Simulation summary

According to r²SCAN+rVV10, YFe2SiC(112) surface in #63 has a surface formation energy of 2.00 J m⁻².

At the HSE06 level, Sr15ZnSn16O48 in I-42m shows an enthalpy of formation of -2.22 eV atom⁻¹.